{"compound": "RhCuSe4", "space_group": "P2/m", "method": "r2SCAN meta-GGA", "nearest-neighbour Cu–Se distance [Å]": 2.37, "shortest Se–Se bond length [Å]": 2.44, "nearest-neighbour Rh–Se distance [Å]": 2.48}
{"compound": "SnZnCa", "space_group": "P63/mmc", "method": "r2SCAN meta-GGA", "interband ε_2 at 3 eV": 9.8, "interband ε_2 at 5 eV": 5.8}
{"compound": "In2Ce", "space_group": "Imma", "method": "r2SCAN meta-GGA", "unscreened Drude plasma energy [eV]": 2.67, "minimum Drude plasma frequency over polarization directions [eV]": 2.50, "lowest plasmon energy ħω_pl [eV]": 11.85, "solar-weighted absorptance of an optically thick sample [%]": 45, "visible transmittance T_vis at a film thickness of 10 nm [%]": 21, "hyperbolic spectral bandwidth Δ(ħω) [eV]": 0.00}
{"compound": "GaMnNb6", "space_group": "Pm-3", "method": "r2SCAN meta-GGA", "average atomic basin volume of niobium from Bader analysis [Å^3]": 17.2, "average atomic basin volume of manganese from Bader analysis [Å^3]": 16.1, "average atomic basin volume of gallium from Bader analysis [Å^3]": 18.2}
{"compound": "W5Ta6Ti", "space_group": "Immm", "method": "r2SCAN meta-GGA", "heat of formation [eV per atom]": -0.08}
{"compound": "Sn2Pd3Ba", "space_group": "P6/mmm", "system": "Sn-119 Moessbauer spectrometry", "method": "r2SCAN meta-GGA", "isomeric shift of Sn referred to CaSnO3 or SnO2 [mm/s]": 1.77, "quadrupole splitting ΔE_Q of Sn [mm/s]": 1.03, "Sn-site V_zz [×10²¹ V/m²]": -12.4, "asymmetry parameter η of the Sn EFG tensor": 0.00}
{"compound": "PdCeCl6", "space_group": "P-1", "method": "r²SCAN+rVV10", "average volume per atom [Å^3/atom]": 26.0}
{"compound": "GaRh3CaGe", "space_group": "P-6m2", "method": "r2SCAN meta-GGA", "average atomic basin volume of calcium from Bader analysis [Å^3]": 13.9, "average atomic basin volume of rhodium from Bader analysis [Å^3]": 20.2, "average atomic basin volume of gallium from Bader analysis [Å^3]": 13.3, "average atomic basin volume of germanium from Bader analysis [Å^3]": 14.7}